Computed values

1. amorphous InGaZnO4 quenched at 270 K/ps, In atom (bonded to 6 O at 2.02 to 2.37 Å), quenched sample no. 3, free of defects: LAK on r2SCAN geometries (remark: such values missed their lab check, which had only other elements; a learned potential made the glass) nuclear quadrupole interaction constant C_Q(¹¹⁵In) -229 MHz